Computed values

Q: What does r²SCAN give for the Σ13 (510)[001] symmetric tilt grain boundary in CsCl-type RuAl (remark: not checked against measurements)?
A: The EGB is 1.439 J/m2 and the interfacial excess volume per unit area is 0.20 Å.

Q: What does PBEsol give for Rh (fcc) Σ=3 asymmetric tilt boundary, GB planes (552)/(112), rotation axis [11̄0] (remark: the same calculation in r2SCAN missed its lab check)?
A: The EGB is 0.670 J/m2.

Q: What does HSE06 give for the (-121) twin boundary in monoclinic HfO2 (remark: not checked against measurements)?
A: The EGB is 1.526 J/m2.

Task: estimate the PBEsol result for the Σ33(441)[11̄0] symmetric tilt boundary in a bcc W bicrystal (remark: the same calculation in r2SCAN missed its lab check).
Answer: EGB 2.496 J/m2

Task: estimate the RPBE result for the (213̄2) twin grain boundary in WC-structure MoP (remark: not checked against measurements).
Answer: EGB 1.773 J/m2

Task: estimate the RPBE result for the Σ15 (5-12)[11-2] symmetric tilt grain boundary in CsCl-type NiAl (remark: not checked against measurements).
Answer: EGB 1.051 J/m2

Q: What does PBEsol give for the Σ59 (7-13)[11-2] symmetric tilt grain boundary in rock-salt TiN (remark: not checked against measurements)?
A: The EGB is 2.514 J/m2.

Task: estimate the r²SCAN result for the Σ5(310)[001] symmetric tilt GB in fcc Al (remark: this method missed its lab check).
Answer: EGB 0.631 J/m2 and interfacial excess volume per unit area 0.43 Å

Task: estimate the PBEsol result for the 90° (7̄ 4̄ 5)/(1 2̄ 1) asymmetric grain boundary in θ-CuAl₂ (remark: not checked against measurements).
Answer: EGB 0.46 J/m2

Q: What does RPBE give for the asymmetric 46.4° grain boundary (12 -11 5)/(16 -3 -5) (Σ29) in L12 Al3Sc (remark: not checked against measurements)?
A: The EGB is 0.93 J/m2.

Q: What does r²SCAN give for the (321) twin boundary in rutile TiO2 (remark: not checked against measurements; may depend on the cell's size; a lower structure may exist; the boundary is a wide layer)?
A: The EGB is 0.786 J/m2 and the grain boundary excess volume per unit area is 0.41 Å.

Q: What does RPBE give for the asymmetric 73° grain boundary (-1 0 4)/(2 0 1) in D022 Al3Ti (remark: not checked against measurements)?
A: The EGB is 1.01 J/m2.